Calculated properties

At the r²SCAN level, Cu on Mg's site in MgO (Fm-3m) (charge -1) (remark: such values missed their lab check, which had only other elements; the frozen core may make Mg's shifts 10 to 20% too large) shows a mean initial-state Mg 2p binding energy shift of 9 atoms at 2.9 Å from the defect centre, relative to the pristine crystal of -0.37 eV and a mean initial-state Mg 2p binding energy shift of 2 atoms at 4.2 Å from the defect centre, relative to the pristine crystal of -0.50 eV.